First-principles data

- Sr5Ge2Sb [Fmmm, No. 69], neutral vacant strontium site (14-fold site), 32-site supercell, all Δμ = 0 relative to the elemental phases: GGA-PBEsol ΔE_f 1.14 eV
- HfMoAs [P31m], neutral H interstitial, 27-atom cell, from the pure elements: GGA-PBEsol ΔE_f -0.16 eV
- RuPtO4 [I41md, No. 109], neutral vacant ruthenium site, 24-site supercell, all Δμ = 0 relative to the elemental phases: PET-OMat-S (machine-learned potential) ΔE_f 3.90 eV
- Ca2Au3Sn2 [C2/m, No. 12], neutral vacant tin site (13-fold site), 42-site supercell, all Δμ = 0 relative to the elemental phases: PET-OMAD-S (machine-learned potential) ΔE_f 1.54 eV
- InAl3P2As2 [P-4m2], neutral As-on-Al antisite (next to 2 As and 2 P), 32-atom cell, from the pure elements: r2SCAN+rVV10 ΔE_f 2.84 eV
- YSc4 [I4/mmm, No. 139], neutral vacant scandium site (next to 12 Sc), 25-atom cell, Y-rich growth conditions: MACE-MPA-0 (machine-learned potential) ΔE_f 1.81 eV
- La5Cu4P4O4Cl2 [I4/mmm, No. 139], neutral chlorine-on-copper antisite defect, 38-site supercell, all Δμ = 0 relative to the elemental phases: HSE (remark: doubtful: it includes the strain energy of another functional's geometry) ΔE_f 0.77 eV
- Ti3Nb2CN4 [I4mm], neutral C vacancy, 50-atom cell, from the pure elements: r²SCAN ΔE_f 0.45 eV
- ScCuIn [P63/mmc, No. 194], neutral vacant copper site, 36-site supercell, all Δμ = 0 relative to the elemental phases: r2SCAN+SOC (remark: doubtful: it includes the strain energy of another functional's geometry) ΔE_f 1.02 eV
- TaNbCN [P3m1, No. 156], neutral vacant tantalum site (next to 3 C and 3 N), 48-site supercell, all Δμ = 0 relative to the elemental phases: HSE (remark: doubtful: it includes the strain energy of another functional's geometry) ΔE_f 3.89 eV
- ordered Hf0.5Zr0.5O2 [I41md, No. 109], neutral zirconium-on-hafnium antisite defect, 24-site supercell, all Δμ = 0 relative to the elemental phases: r2SCAN+D3(BJ) ΔE_f 0.10 eV
- CsSc3Cu2Te6 [C2/m, No. 12], neutral scandium-on-tellurium antisite defect (next to 3 Cu and 2 Sc), 36-site supercell, all Δμ = 0 relative to the elemental phases: HSE (remark: doubtful: it includes the strain energy of another functional's geometry) ΔE_f 3.90 eV
- Hf6PtIn2 [P-62m], neutral In-on-Hf antisite (14-fold site), 27-atom cell, from the pure elements: MACE-MPA-0 (machine-learned potential) ΔE_f 0.27 eV
- TaW4N5 [P-6m2, No. 187], neutral vacant tungsten site (site 2 of 2), 40-site supercell, all Δμ = 0 relative to the elemental phases: HSE (remark: doubtful: it includes the strain energy of another functional's geometry) ΔE_f -2.92 eV
- Ba2PdAu3Zn4 [P-4m2], neutral Au vacancy (5-fold site), 30-atom cell, from the pure elements: GGA-PBEsol ΔE_f 1.48 eV
- Pd3Au4 [Immm, No. 71], neutral vacant palladium site (next to 9 Au and 3 Pd), 35-atom cell, Au-rich growth conditions: GGA-PBEsol ΔE_f 0.85 eV
- MgPb2S3 [Immm, No. 71], neutral sulfur-on-lead antisite defect, 30-site supercell, all Δμ = 0 relative to the elemental phases: GGA-PBEsol ΔE_f 3.11 eV
- MnFe3Co3Pt [P4mm, No. 99], neutral cobalt-on-iron antisite defect (next to 2 Co, 6 Fe, 2 Mn and 2 Pt), 32-site supercell, all Δμ = 0 relative to the elemental phases: GGA-PBEsol (remark: not the ground state) ΔE_f -0.11 eV
- CrNiN2 [I-42d], neutral N vacancy, 32-atom cell, from the pure elements: GGA-PBEsol (remark: doubtful) ΔE_f 1.85 eV
- Nb14VSn [P4/mmm, No. 123], neutral vacant niobium site (site 2 of 5), 32-site supercell, all Δμ = 0 relative to the elemental phases: vdW-DF2 (remark: doubtful: it includes the strain energy of another functional's geometry) ΔE_f 1.36 eV
- Sc3Ag4Ge2 [P31m, No. 157], neutral vacant silver site (9-fold site), 27-site supercell, all Δμ = 0 relative to the elemental phases: r²SCAN ΔE_f 0.36 eV
- Cd5Hg3S4Se4 [R3m, No. 160], neutral mercury self-interstitial, 48-site supercell, all Δμ = 0 relative to the elemental phases: GGA-PBEsol ΔE_f 1.58 eV
- Ag2CuTiS4 [I-42m, No. 121], neutral vacant silver site, 40-site supercell, all Δμ = 0 relative to the elemental phases: MACE-MPA-0 (machine-learned potential) ΔE_f 1.11 eV
- ordered Cd0.5Hg0.5Te [P21/c, No. 14], neutral vacant cadmium site, 32-site supercell, all Δμ = 0 relative to the elemental phases: HSE06+D3(BJ) (remark: doubtful: it includes the strain energy of another functional's geometry) ΔE_f 2.67 eV